tetragonal ordered Sr0.5Ca1.5Si [I-42d]; DFT-r2SCAN; theoretical density 2.27 g/cm3; decomposition energy ΔEd (compound minus competing phases) 36 meV/atom; E_coh 3.41 eV atom⁻¹
tetragonal AcAuNb2O7 [P4/mmm]; DFT-r2SCAN; formation energy per atom -2.7 eV atom⁻¹
trigonal PtTh2Cl2 [P-3m1]; r2SCAN+rVV10; formation energy per atom -1.8 eV atom⁻¹
triclinic BaGa2SiS6 [P1]; r2SCAN+rVV10; theoretical density 3.64 g/cm3; E_coh 4.40 eV atom⁻¹; vs observed: BaGa2SiS6 (trigonal, R3): density 3.622 g/cm³ (calculated from lattice parameters, X-ray)
tetragonal Ti8Co16Ga3Ge4C2 [I4/mmm], double counting: fixed, kelvin: 600; PBEsol+DMFT at 600 K with a fixed double counting; proportion of states on the magnetic ions at the poorer edge of the DMFT band gap, defined as 0 if the gap is absent or set by a broad band 0.0 %
Ca4Sb2Te [I-42d]; diffusion Monte Carlo on cohesion (with LDA's fixed nodes); atomisation energy per atom calculated with diffusion QMC 3.49 eV atom⁻¹
orthorhombic Y3Tc5NiSi6 [F222]; PBEsol, quasi-harmonic to first order; PBEsol coefficient of linear thermal expansion (CLTE) at 300 K, averaged over the three axes 6.7 ppm/°C; average linear thermal expansion coefficient from 300 to 1000 K calculated with PBEsol 7.4 ppm/°C; GGA-PBEsol mean Grüneisen coefficient at 300 K 1.33; a-axis thermal expansion coefficient at 300 K (PBEsol) 12.2 ppm/°C; PBEsol linear thermal expansion coefficient along the b axis at 300 K -8.5 ppm/°C; PBEsol linear thermal expansion coefficient along the c axis at 300 K 16.4 ppm/°C
BSCCO-2212 (Sr2CaBi2Cu2O8) [I4/mmm]; DFT-r2SCAN; theoretical density 6.82 g/cm3; E_coh 4.54 eV atom⁻¹; total density of states (TDOS) at EF 0.11 per eV per atom; vs observed: density 6.5 g/cm³ (Bi-2212, approximate value, X-ray density)